When the (100) surface of Ba2TiSe4 [I4/mmm] (12.3 Å film) is calculated with HSE06 (remark: doubtful: it includes the strain energy of another functional's geometry), the γ_surf is 0.40 J/m².
When the neutral Sb vacancy (V_Sb) (5-fold site) in strontium palladium antimonide (Sr3Pd4Sb4) [Immm, #71] (33-atom cell, from the pure elements) is calculated with HSE06 (remark: doubtful: it includes the strain energy of another functional's geometry), the formation energy is 3.08 eV.
We ran HSE06 on the (010) surface of Pd3Au2Al [Cmmm] (18.6 Å film) and found that its theoretical electronic band gap is 0.00 eV.
We ran r²SCAN+D3(BJ) on hafnium zirconium tantalum sulfide (Hf2ZrTaS8) [Cm, #8] and found that its cell length a is 24.27 Å, its unit cell dimension b is 3.562 Å and its lattice parameter c is 6.190 Å.
We ran HISS on the (110) surface of sodium lead iridium hydride (NaPbIrH6) [F-43m, #216] (10.4 Å film) and found that its theoretical minimum direct band gap is 3.301 eV.
When tantalum niobium carbide (Ta4NbC4) [I4/m, #87] is calculated with PET-OMat-S (machine-learned potential), the bulk modulus K is 277 GPa.
We ran PBEsol on a film with its surfaces parallel to the (101) planes of Ti3Ir2Pt intermetallic (about 11 Å thick ({301} on the underlying tetragonal axes), with Ni for the outermost Ir) and found that its workfunction is 4.38 eV.
When the (101) surface of Hf4RhCu intermetallic [P4/mmm, #123] (12.2 Å film) is calculated with WC, the electronic DOS in a window of about ±0.2 eV centered on the Fermi energy is 0.798 states/eV per atom.
When Hf2Zr3C2N3 [I4/mmm, #139] is calculated with r2SCAN, the cell volume per atom is 12.2 Å3/atom.
When Ga-site Al (Al_Ga) (10-fold site) in magnesium gallium nitride (Mg6Ga5N) [R-3c, #167] (1 in 10) is calculated with PET-OMat-S (machine-learned potential), the ΔE_sub is 0.29 eV.
When the neutral Si vacancy (Vac_Si) in V3SiC [Pnma, #62] (40-atom cell, from the pure elements) is calculated with PBEsol, the formation energy is 3.75 eV.
When RbMgCrBr6 [P312] is calculated with HSE06, the theoretical electronic band gap is 3.29 eV.
We ran r2SCAN on CoPt4 intermetallic [R-3m, #166] and found that its electronic DOS in a window of about ±0.2 eV centered on the Fermi energy is 1.081 states/eV per atom, its near-E_F spin polarization is -19.53 %, its shear modulus (VRH average) is 76.23 GPa, its Young's modulus (Voigt–Reuss–Hill average) is 207.8 GPa, its C11 is 431.1 GPa and its C12 is 186.6 GPa.
We ran r2SCAN on the (11-20) surface of YTlGeBr6 [P312] (3.6 Å film) (remark: doubtful: the cell's symmetry or starting geometry may have kept it from a lower structure) and found that its theoretical electronic band gap is 2.92 eV.
When the (001) surface of V11Ru intermetallic [Immm, #71] (18.7 Å film) is calculated with HSE06, the electronic DOS in a window of about ±0.2 eV centered on the Fermi energy is 0.893 states/eV per atom.
We ran r2SCAN on YScCu2 intermetallic [P4/mmm, #123] and found that its cell length a is 3.329 Å, its lattice parameter c is 6.770 Å, its D_calc is 5.776 g/cm^3, its mean nearest-neighbour distance is 2.839 Å and its minimum distance between any two atoms is 2.773 Å.